We ran B1WC on Li4Tl2Al2Se5S3 [P1, #1] (remark: doubtful: it includes the strain energy of another functional's geometry) and found that its mixing enthalpy with respect to I-4 Li2TlAlSe4 and I-4 Li2TlAlS4 is 3.054 meV atom⁻¹.

We ran r2SCAN+rVV10 on Mo3WO8F8 [Imm2] and found that its electron band mass is 0.85 m₀.

We ran HSE06 on a Pb atom occupying a Cu lattice site (PbCu) in chalcopyrite copper indium telluride (1 in 8) (remark: doubtful) and found that its ΔE_sub is 1.9 eV.

When AgVO3 [Im-3] is calculated with PBEsol+DMFT, the largest paramagnetic-state d-shell local moment at long times is 0.112 Bohr magnetons, the max. d-shell μ_inst is 1.505 Bohr magnetons and the quasiparticle mass renormalisation is 1.125.